Calculations on Cs$_2$InBr$_4$Cl (I4mm) with MVS yield a computed band gap of 3.75 eV.